{"compound": "Li3AgPu2Se6", "space_group": "C2/m", "method": "r2SCAN meta-GGA", "electrons per atom (filled shells, Ag 4d)": 9.9, "band centre from the valence band top (filled shells, Ag 4d) [eV]": -3.22, "electrons per atom (filled shells, Pu 6d)": 2.4, "electrons per atom (filled shells, Pu 5f)": 5.1, "band centre from the valence band top (filled shells, Pu 5f) [eV]": -1.48, "electrons per atom (filled shells, Se 4p)": 4.6}
{"compound": "Ca2ScZrSb4", "space_group": "P2/m", "method": "r²SCAN+rVV10", "electrons per atom (filled shells, Sb 5p)": 4.2, "band centre from the Fermi level (filled shells, Sb 5p) [eV]": -1.78}
{"compound": "Ni3Ir2Cu", "space_group": "Fddd", "method": "r2SCAN meta-GGA", "electrons per atom (filled shells, Ni 3d)": 8.8, "band centre from the Fermi level (filled shells, Ni 3d) [eV]": -2.10, "electrons per atom (filled shells, Ir 5d)": 8.0, "band centre from the Fermi level (filled shells, Ir 5d) [eV]": -3.64, "electrons per atom (filled shells, Cu 3d)": 9.7, "band centre from the Fermi level (filled shells, Cu 3d) [eV]": -2.98}
{"compound": "Y2RhIn", "space_group": "P4/mmm", "method": "r2SCAN meta-GGA", "electrons per atom (filled shells, In 5p)": 2.3, "band centre from the Fermi level (filled shells, In 5p) [eV]": -2.13}
{"compound": "Ti2VFe3", "space_group": "P4/mmm", "method": "r2SCAN meta-GGA", "electrons per atom (filled shells, Ti 3d)": 2.9, "band centre from the Fermi level (filled shells, Ti 3d) [eV]": -2.04, "electrons per atom (filled shells, V 3d)": 3.9, "band centre from the Fermi level (filled shells, V 3d) [eV]": -2.36, "electrons per atom (filled shells, Fe 3d)": 6.8, "band centre from the Fermi level (filled shells, Fe 3d) [eV]": -2.46}
{"compound": "TaNbVW", "space_group": "F-43m", "method": "r2SCAN meta-GGA", "electrons per atom (filled shells, W 5d)": 5.1, "band centre from the Fermi level (filled shells, W 5d) [eV]": -2.06}
{"compound": "Sc12Co5Ga", "space_group": "Immm", "method": "r2SCAN meta-GGA", "electrons per atom (filled shells, Ga 4p)": 3.0, "band centre from the Fermi level (filled shells, Ga 4p) [eV]": -1.69}
{"compound": "Tl2CaF8", "space_group": "C2/m", "method": "r2SCAN meta-GGA", "electrons per atom (filled shells, Tl 6s)": 0.6, "band centre from the valence band top (filled shells, Tl 6s) [eV]": -4.21, "electrons per atom (filled shells, Tl 6p)": 0.5, "band centre from the valence band top (filled shells, Tl 6p) [eV]": -2.14, "electrons per atom (filled shells, F 2p)": 5.6, "band centre from the valence band top (filled shells, F 2p) [eV]": -1.10}